DFT results

When TlRb3Cl4 in I4/mmm (+1.5% biaxial strain in the (100) plane) is calculated with r2SCAN meta-GGA, the strain energy is 2.162 meV atom⁻¹ and the mean biaxial stress (tension positive) is 0.625 GPa.
When SnTi2Sr3O9 in P-3m1 (-1.2% uniaxial strain along [11-20]) is calculated with SevenNet-l3i5 (machine-learned potential), the strain energy is 1.338 meV atom⁻¹ and the tension-positive uniaxial stress is -2.797 GPa.
We ran GFN1-xTB (tight binding) on Al4InP5 in Imm2 (+6.75% shear strain between [100] and [001]) and found that its strain energy is 14.20 meV atom⁻¹ and its shear stress σ_s is 3.005 GPa.
When 2H-SiC in P63mc (-0.8% uniaxial strain along [1-100]) is calculated with SCAN, the strain energy is 1.079 meV atom⁻¹ and the tension-positive uniaxial stress is -4.134 GPa.